Calculated properties

We ran RPBE on Ti migration along the Σ9 (114)[1-10] symmetric tilt GB of bcc Mo (remark: the same calculation in r2SCAN missed its lab check) and found that its energy of the substitutional Ti above the most stable state of Ti there is 0.00 eV, its energy of the pair of substitutional Ti and a vacancy on Mo sites above the most stable state of Ti there is 1.45 eV and its energy of the Ti interstitial or interstitialcy above the most stable state of Ti there is 1.30 eV.
We ran PW6B95-D3(BJ)//ωB97X-D3(BJ) on the product complex of the gas-phase protolysis Ni(CH2CHCH2)Cp + CH3SH → Ni(CH2CHCH2)(CH3S) + CpH (singlet) (remark: not checked against measurements) and found that its enthalpy at 298 K relative to the separated reactants is 15.2 kJ/mol.